At the PET-MAD-S 1.6 (machine-learned potential) level, the (110) surface of B19 WIr (space group Pmma) (8.2 Å film) shows a surface energy γ of 3.46 J m⁻².
At the DFT-r2SCAN level, the (111) facet of L12 Cu3Zn (6.3 Å film) shows a surface energy γ of 1.37 J m⁻².
According to DFT-r2SCAN, the (010) facet of molybdenum diarsenide (space group Cmc21, No. 36) (11.7 Å film) has a surface energy γ of 1.04 J m⁻².
At the HSE12s level, the (001) facet of Au3In2Bi2 (space group C2/m, No. 12) (11.5 Å film) (remark: doubtful: it includes the strain energy of another functional's geometry) shows a surface energy γ of 0.24 J m⁻².
According to PET-MAD-S 1.6 (machine-learned potential), the (11-20) facet of InGaAs2 (space group R-3m, No. 166) (7.7 Å film) has a surface energy γ of 0.44 J m⁻².
According to PET-OMAD-S (machine-learned potential), the (001) facet of ZrBi (space group P213, No. 198) (8.6 Å film) has a surface energy γ of 1.05 J m⁻².
At the PBEsol+D3 level, the (11-20) facet of Na5HCl4 (space group R-3m, No. 166) (5.8 Å film) (remark: doubtful: it includes the strain energy of another functional's geometry) shows a surface energy γ of 0.56 J m⁻².
According to DFT-r2SCAN, the (101) facet of MgHf2Ir3 (space group P4/mmm, No. 123) (12.0 Å film) has a surface energy γ of 2.40 J m⁻².
According to DFT-HSE06, the (100) facet of YPd7Si2 (space group I4/mmm, No. 139) (8.0 Å film) (remark: doubtful: it includes the strain energy of another functional's geometry) has a surface energy γ of 1.46 J m⁻².
At the r2SCAN+D3(BJ) level, the (001) surface of Ti2Sn (space group Cmcm) (6.6 Å film) shows a surface energy γ of 2.06 J m⁻².
According to DFT-HSE06, the (11-20) facet of SrCaCu2As2 (space group P-3m1, No. 164) (4.2 Å film) has a surface energy γ of 0.90 J m⁻².
According to SevenNet-l3i5 (machine-learned potential), the (010) facet of Ca3Pt4Ga2 (space group C2/m, No. 12) (8.5 Å film) has a surface energy γ of 0.86 J m⁻².
At the DFT-r2SCAN level, the (11-20) surface of In2Ga2PSb3 (space group P3m1) (6.5 Å film) shows a surface energy γ of 0.46 J m⁻².
At the MACE-MPA-0 (machine-learned potential) level, the (001) facet of Ru3Rh2CoAl6 (space group Immm, No. 71) (12.5 Å film) shows a surface energy γ of 2.18 J m⁻².
At the WC level, the (110) facet of LiZrPtGa (space group F-43m, No. 216) (6.7 Å film) (remark: doubtful: it includes the strain energy of another functional's geometry) shows a surface energy γ of 1.75 J m⁻².
At the BEEF-vdW level, the (100) facet of UCu2Ge2 (space group I4/mmm, No. 139) (4.0 Å film) (remark: doubtful: it includes the strain energy of another functional's geometry) shows a surface energy γ of 1.34 J m⁻².
According to DFT-r2SCAN, the (10-10) surface of InGa3Al2N6 (space group P31m) (14.5 Å film) has a surface energy γ of 2.16 J m⁻².
According to DFT-PBEsol, the (010) facet of SrLaAuSTe2 (space group Cmcm, No. 63) (7.2 Å film) has a surface energy γ of 0.57 J m⁻².
According to DFT-r2SCAN, the (0001) facet of Mn2Fe2Co (space group R-3m, No. 166) (9.9 Å film) has a surface energy γ of 2.88 J m⁻².
At the DFT-HSE06 level, the (10-11) surface of Y4Ru2Ag (space group R-3m) (8.2 Å film) (remark: doubtful: it includes the strain energy of another functional's geometry) shows a surface energy γ of 1.03 J m⁻².
At the DFT-HSE06 level, the (11-20) facet of In2Al2PAs3 (space group P3m1, No. 156) (10.3 Å film) shows a surface energy γ of 0.51 J m⁻².
According to SG4, the (10-10) facet of Sc2Hf3N4 (space group P-3m1, No. 164) (11.0 Å film) (remark: doubtful: it includes the strain energy of another functional's geometry) has a surface energy γ of 2.91 J m⁻².
According to DFT-PBEsol, the (110) facet of MgZr2Ti (space group P4/mmm, No. 123) (6.4 Å film) has a surface energy γ of 1.62 J m⁻².
According to SOGGA, the (10-11) facet of Cu7Al6 (space group R-3m, No. 166) (12.4 Å film) (remark: doubtful: it includes the strain energy of another functional's geometry) has a surface energy γ of 1.52 J m⁻².
At the DFT-r2SCAN level, the (101) facet of Zr4CoAg (space group P4/mcc, No. 124) (8.3 Å film) shows a surface energy γ of 1.67 J m⁻².
According to PET-OMat-S (machine-learned potential), the (001) surface of Cr2AgS4 (space group C2/m) (5.3 Å film) has a surface energy γ of 0.53 J m⁻².
At the DFT-HSE06 level, the (100) facet of Ni3Ge (space group I4/mmm, No. 139) (5.4 Å film) (remark: doubtful: it includes the strain energy of another functional's geometry) shows a surface energy γ of 1.96 J m⁻².
At the DFT-PBEsol level, the (100) facet of LaCu2GaGe (space group P4/nmm, No. 129) (8.4 Å film) shows a surface energy γ of 1.44 J m⁻².
At the HISS level, the (101) surface of MnFe2Ni3 (space group P4/nmm) (9.9 Å film) (remark: doubtful: it includes the strain energy of another functional's geometry) shows a surface energy γ of 1.42 J m⁻².
At the MACE-MPA-0+D3(BJ) (machine-learned potential) level, the (001) facet of zirconium disulfide (space group Fd-3m, No. 227) (10.3 Å film) shows a surface energy γ of 0.64 J m⁻².
According to DFT (LDA), the (110) facet of YScAgCu (space group F-43m, No. 216) (4.8 Å film) (remark: doubtful: it includes the strain energy of another functional's geometry) has a surface energy γ of 1.38 J m⁻².
At the PET-OMAD-S (machine-learned potential) level, the (11-20) facet of Pd2InGa (space group P63/mmc, No. 194) (8.3 Å film) shows a surface energy γ of 1.20 J m⁻².